r2SCAN run on moly disilicide (space group No. 139), C11b phase, strained along the (110) normal, no lateral cell relaxation finished: bond distance r_Mo–Si (bond with the largest elongation, ε_tensile = 0%) = 2.605 Å, bond distance r_Mo–Si (bond with the largest elongation, ε_tensile = 1.2%) = 2.628 Å, bond distance r_Mo–Si (bond with the largest elongation, ε_tensile = 3%) = 2.662 Å, bond distance r_Mo–Si (bond with the largest elongation, ε_tensile = 6%) = 2.722 Å, bond distance r_Mo–Si (bond with the largest elongation, ε_tensile = 9%) = 2.781 Å